r2SCAN with spin–orbit coupling gives electrons in CsNaTe (P4/nmm) a Seebeck coefficient (1e+18 cm⁻³ doping, 600 K) of -428 μV/K, a Seebeck coefficient (1e+19 cm⁻³ doping, 600 K) of -241 μV/K and a Seebeck coefficient (1e+20 cm⁻³ doping, 600 K) of -120 μV/K.

HSE06 with spin–orbit coupling predicts that free carriers (electrons) in Ca2ZnO3 (Cmc21, No. 36) has a Seebeck coefficient (1e+18 cm⁻³ doping, 600 K) of -471 μV/K, a Seebeck coefficient (1e+19 cm⁻³ doping, 600 K) of -277 μV/K and a Seebeck coefficient (1e+20 cm⁻³ doping, 600 K) of -108 μV/K.